Computed values

At the r2SCAN+rVV10 level, a short-circuited TaN(111)/Al0.75Y0.25N(0001)/TaN(111) capacitor with a wurtzite film and N-terminated electrodes (8 cation layers thick, ordered alloy with zigzag minority-cation chains, rocksalt TaN strained to match the film, abrupt interfaces, single domain, layers numbered from the interface the polarization points away from) (remark: not checked against measurements; the electrode is strained by up to 7.8%; an electrode reconstructed) shows a Fermi-level density of states of cation layer 1 of 0.0026 per eV per cation, a Fermi-level density of states of cation layer 2 of 0.00011 per eV per cation, a Fermi-level density of states of cation layer 3 of 1.9e-05 per eV per cation, a Fermi-level density of states of cation layer 4 of 3.5e-06 per eV per cation, a Fermi-level density of states of cation layer 5 of 4.8e-06 per eV per cation and a Fermi-level density of states of cation layer 6 of 8.6e-05 per eV per cation. At the r2SCAN+rVV10//rev-vdW-DF2 level, the reaction of adsorbed cyclo[C(CH)CHCHCHCH] with adsorbed O to adsorbed cyclo[C(C)CHCHCHCH] and OH on Ru(0001) (remark: not checked against measurements) shows a reaction energy E_rxn, non-interacting separate adsorbates of 0.49 eV. At the PBEsol level, the band of the N-H stretch of hydrogen-bonded NH bonded to two Si (2 modes per cell) on a-Si3N4 with 4.3 NH2 sites/nm² and 4.3 NH sites/nm² (1.2 nm² supercell) (remark: not checked against measurements; one small patch, and a learned potential made the glass; rough, from few k-points) shows an in-plane IR intensity per cell (x + y) of 1300 km/mol. At the PBE0-D3(BJ)/SMD//B3LYP-D4 with no outer waters level, the aqueous half-reaction [MoO2Cl2(OH)]²⁻ + H2O + H⁺ + e⁻ ⇌ [MoCl2(OH)4]²⁻ (remark: the same calculation in ωB97M-V/SMD missed its lab check; the method's mean absolute error on like measurements is 0.38 V) shows a standard electrode potential relative to the standard hydrogen electrode (SHE) of -0.26 V. At the detailed balance with unit sticking on RPBE//rev-vdW-DF2 level, adsorbed MoCl4 on Si-terminated tetragonal MoSi2(112) (remark: the same calculation in rev-vdW-DF2 missed its lab check on binding energies) shows a log10 of the thermal desorption rate constant k_des in s⁻¹ at 200 °C of 6.2, a log10 of the thermal desorption rate constant k_des in s⁻¹ at 300 °C of 8.2 and a log10 of the thermal desorption rate constant k_des in s⁻¹ at 400 °C of 9.5. According to LAK on r2SCAN geometries, an O atom (bonded to 2 In and 2 Zn; 3.14 Å from the defect) at interstitial H (charge -1; as H on metal; nearest metals Zn at 1.6 Å, Zn at 1.9 Å, In at 2.7 Å, Zn at 2.9 Å and Zn at 2.9 Å) in amorphous In-Zn oxide (In:Zn = 1:3) (remark: such values missed their lab check; a learned potential made the glass; usually not the lowest form at this charge; includes a lasting rearrangement of the glass) has a ¹⁷O quadrupolar coupling constant C_Q of 4.00 MHz. At the r2SCAN+rVV10 level, wurtzite AlN with 16.7% Sc on the cation sublattice (zero pressure, one Al40Sc8N48 SQS) shows a mean Al charge state from Bader partitioning, positive for electron loss of 2.50 e, a mean Sc charge state from Bader partitioning, positive for electron loss of 1.89 e and a mean N charge state from Bader partitioning, positive for electron loss of -2.40 e. At the harmonic transition-state theory on RPBE//rev-vdW-DF2 level, SiBr2CH3* dissociation to SiBrCH3* + Br* at the (110) surface of molybdenum (remark: a reactant or product has no intact minimum; further bonds break past the saddle) shows a log10 kf(200 °C) in s⁻¹ of 11.2, a log10 kf(300 °C) in s⁻¹ of 11.4 and a log10 kf(400 °C) in s⁻¹ of 11.5. At the BEEF-vdW + harmonic transition-state theory on rescaled rev-vdW-DF2 geometries and vibrations level, outward migration of hydrogen at Rh(111) (the most weakly bound atom of an adsorbed layer of 10.6 H atoms/nm² (6 per cell), with the others left on the surface, from its most stable site 2.15 to 4.3 Å deep to that up to 2.15 Å deep, no tunneling) (remark: not checked against measurements) shows a lg(k/s⁻¹) at 200 °C of 7.7, a lg(k/s⁻¹) at 300 °C of 8.6 and a lg(k/s⁻¹) at 400 °C of 9.2. At the HSE06 on r2SCAN geometries level, a Ga atom (neighbours O at 1.87, 1.93, 1.94, 1.95 and 1.96 Å; nearest metal Ga at 2.87 Å; 2.9 Å from the defect) at interstitial H (charge 0; as unbonded H; nearest metals Ga at 2.6 Å, Ga at 2.9 Å, Ga at 2.9 Å, Ga at 2.9 Å and Ga at 3.0 Å) in amorphous Ga2O3 (a-Ga2O3) (remark: a learned potential made the glass; the structure isn't a minimum in HSE06; this method's Ga and In couplings were 30 to 70% too small in two measured radicals; the isotropic part lacks core polarization; this form is never the stable one in HSE06) shows a ⁶⁹Ga isotropic hyperfine coupling constant of -11.7 MHz, a smallest-magnitude ⁶⁹Ga A-tensor principal value of -11.2 MHz, a ⁶⁹Ga hyperfine principal value (intermediate in magnitude) of -11.9 MHz and a ⁶⁹Ga hyperfine principal value (largest in magnitude) of -12.1 MHz. At the LAK on r2SCAN geometries level, Ge (Fd-3m) with In on 3.12% of the Ge sites (1.4×10²¹ cm⁻³) (periodic array of neutral dopants, at the undoped r2SCAN lattice, no spin-orbit coupling, conduction band edge taken at L) (remark: not checked against measurements) shows a doping-induced energy shift of the bottom level of the split CB edge manifold of 0.047 eV, a spectral weight of the lowest sublevel of the split CBM of 72 %, an energy of the second-lowest split conduction-band-edge level in the doped crystal relative to the undoped edge of 0.369 eV and a spectral weight (split conduction band edge, 2nd-lowest level) of 17 %. At the PBE0-D3(BJ)//ωB97X-D3(BJ) level, the gas-phase ion-pair formation e⁻ + Nb(NtBu)Cl2 → Nb(NtBu)Cl⁺ + Cl⁻ + e⁻ (remark: not checked against measurements) shows a minimum energy thermochemically required for the reaction at 0 K of 8.17 eV. At the r²SCAN level, a Ga atom (bonded to 4 O at 1.84 to 1.87 Å) in amorphous InGaZnO4 (cooled at 270 K/ps) (defect-free, quenched sample 7) (remark: such values missed their lab check; a learned potential made the glass) shows a ⁷¹Ga quadrupole coupling constant (C_Q) of 20.1 MHz and an electric field gradient asymmetry parameter of 0.31. According to r2SCAN+rVV10, a Zr atom (in C9H24N3Zr; bonded to 3 N, and to 3 O of the surface) of reacted Zr(NEtMe)4 (split into C9H24N3Zr (on O and Si) and C3H8N (on Si)) on dehydrated amorphous SiO2 surface exposing strained silicon atoms and bearing 1.4 free OH groups per square nanometer (surface coverage 0.69 nm⁻²) (remark: one small patch, and a learned potential made the glass; the surface is metastable, as it has a lower form; other products may be lower) has a minimum Zr–N bond length of 2.04 angstrom, a maximum bond distance r_max(Zr–N) of 2.51 angstrom, a shortest Zr–O bond length to the surface of 2.05 angstrom, a maximum Zr–O bond distance to the substrate of 2.58 angstrom and a perpendicular height above the outermost heavy atom of the adsorbate-free substrate of 0.8 angstrom. According to harmonic transition-state theory on RPBE//rev-vdW-DF2, SiCl2CH2CHCH2_ad → SiClCH2CHCH2_ad + Cl_ad on PtSi (011) (Si-terminated, axes b < a < c) has a log10 kf(200 °C) in s⁻¹ of 12.4, a log10 kf(300 °C) in s⁻¹ of 12.5, a log10 kf(400 °C) in s⁻¹ of 12.5 and a 300 °C reverse rate constant per site at unit coverages, log10(k/s⁻¹) of 6.9. According to harmonic transition-state theory on rev-vdW-DF2, the reaction HCOOH* + Cl* → HCOO* + HCl* on Ir(111) (remark: this method missed its lab check on barriers) has a log10 of the forward rate coefficient in s⁻¹ per surface site at 200 °C, for unit coverages of the reactants of 8.7, a log10 of the forward rate coefficient in s⁻¹ per surface site at 300 °C, for unit coverages of the reactants of 9.8 and a log10 of the forward rate coefficient in s⁻¹ per surface site at 400 °C, for unit coverages of the reactants of 10.4.